DFT results

Ge substituting for Ga (next to 1 Ga and 3 S) in GaAlSeS [P3m1] (1 in 8) was studied in PBE+D3(BJ) (remark: doubtful: the moment doesn't fit the electron count, so bands are partly filled on this k-mesh), where its net spin moment of the cell equals 0.564 μB and its largest spin moment on one atom equals 0.076 μB.
Within DFT-PBE, Mo substituting for Ti in TiAu4 [C2/m] (1 in 6) is found to have a density of states within about 0.4 eV of the Fermi level of 0.598 states/eV per atom, a spin polarisation near the Fermi level of 21.84 %, a net spin moment of the cell of 2.868 μB and a largest spin moment on one atom of 1.692 μB.